Calculations on Al5C3N (space group P63/mmc) with r2SCAN yield a modulus of elasticity in shear of 124 GPa and an elastic modulus (E) of 303 GPa. Calculations on MgO8TiV2 (space group #2) with r²SCAN+U yield a computed direct band gap of 2.69 eV.